DFT results

AlInP2(112) [P-4m2] [zincblende (110)]/MoS2(0001) [R3m] stack / r2SCAN+rVV10 / work of separation per unit area: 0.27 J/m2 / d_min (film–substrate): 3.26 Å / interface dipole potential: -0.05 eV
KCl(100) [Fm-3m]/Mg2SiO4(010) [Pnma] stack / r2SCAN+rVV10 / work of separation per unit area: 0.87 J/m2 / d_min (film–substrate): 2.31 Å / interface dipole potential: -0.18 eV
Mg2Sn(111) [Fm-3m]/ZnSnF6(01-12) [R-3] stack / r2SCAN+rVV10 / work of separation per unit area: 1.07 J/m2 / d_min (film–substrate): 1.83 Å / interface dipole potential: -2.65 eV
GaN(110) [F-43m]/YF3(010) [Pnma] stack / r2SCAN+rVV10 / work of separation per unit area: 1.22 J/m2 / d_min (film–substrate): 1.94 Å / interface dipole potential: 0.41 eV